DFT results

AgHg2ScSe3S (space group Cm, monoclinic), cell parameters taken from AgHg2GaSe3S; evGW@r2SCAN; calculated smallest direct gap 1.941 eV
Nb2Ru (space group P-3m1, trigonal), under 6 GPa; PET-OMAD-S (machine-learned potential); lowest optical phonon at the zone centre (negative if imaginary) 161.5 cm⁻¹
ordered Ba1.5Sr0.5N2Cl (space group P1, triclinic); r²SCAN; volume 22.7 Å³/atom
L12 Pt3Ag, [110] axis strained by +2%, remaining dimensions unchanged; optB88-vdW; lowest optical phonon at the zone centre (negative if imaginary) 107.0 cm⁻¹
LuNbS4 (space group P2/c); vdW-DF2; hole mass (harmonic mean over directions) 0.451 m_e
ordered CdSe0.5Te0.5 (space group R3m, rhombohedral), uniaxial [0001] strain of -2%; r²SCAN; mean transverse strain 0.614 %
LaAuAs (space group P6_3/mmc, hexagonal); LDA; volume 22.6 Å³/atom
Sn3Ge3S3Te2Se (space group Cm); CAM-B3LYP (remark: doubtful: it includes the strain energy of another functional's geometry); energy of mixing from SnGeSTe and SnGeSSe in the R3m structure 0.252 meV/atom
PtNi2Al (space group I-4m2, tetragonal); MACE-MPA-0 (machine-learned potential) (remark: without LO-TO splitting); highest zone-center phonon frequency 287 cm-1
GeCO2Cl (space group C2/m, monoclinic); PBEsol; static dielectric constant 6.9
CaTl2Br4 (space group C2/m); TASK; calculated smallest direct gap 5.371 eV
CrAg5 (space group Cmmm, orthorhombic); PBEsol (remark: doubtful: it relaxed to a cell whose proportions differ from the given one's by over 8%); density of states within about 0.4 eV of the Fermi level 0.338 states/eV per atom; highest zone-centre vibration of the computed cell 197.8 cm⁻¹; largest spin moment on one atom 3.849 μB